Calculated properties

## Ga2NAs (P3m1, trigonal), (10-10) biaxial strain, ε = -0.5%
GGA-PBE results
theoretical E_gap: 0.0 eV

## InGaCl2Br2 (C2/m, monoclinic), (100) biaxial strain, ε = +2%
GGA-PBE results
theoretical E_gap: 1.8 eV